Computed values

Q: What does MS-PBEl give for Co₂PtSiGe (Amm2, No. 38) (external pressure of 6 GPa)?
A: The density of states N(E) averaged over approximately EF ± 0.4 eV is 0.460 states/eV per atom and the maximum site-projected spin moment is 1.318 Bohr magnetons.